Calculated properties

- Np(PO4)F in No. 12: r²SCAN electron effective mass along a direction 5° from [001] 20 m₀
- KMgCrF6 in No. 163: r²SCAN+U electron mass m* in the basal (ab) plane 21 m₀
- C12H12N10NiO4S2 in No. 2: r²SCAN+rVV10 effective mass mn* for electrons 26° away from [110] 3.5 m₀, conduction-band effective mass at 14° to the b direction 14 m₀
- Cs2LiCuCl6 in No. 139: r²SCAN+rVV10 electron mass m* in the basal (ab) plane 5.0 m₀, electron m* (∥ c) 14 m₀
- Na2PbI4 in No. 65: r²SCAN+rVV10 electron m* (∥ c) 0.27 m₀, electron m* (∥ b) 0.81 m₀, electron effective mass along [100] 0.92 m₀
- RbBaSiO3(OH) in P21: r²SCAN electron effective mass along a direction 12° from [001] 0.44 m₀, electron m* (∥ b) 0.49 m₀, conduction-band effective mass 12° off the bc-plane normal 0.53 m₀
- CaAl4Si2O11 in Cc: r²SCAN conduction-band effective mass 2° off the bc-plane normal 0.41 m₀, electron m* (∥ b) 0.42 m₀, electron effective mass along a direction 2° from [001] 0.52 m₀
- C11H7Co2N3O7 in No. 2: r²SCAN+rVV10 effective mass mn* for electrons 3° away from [01−1] 35 m₀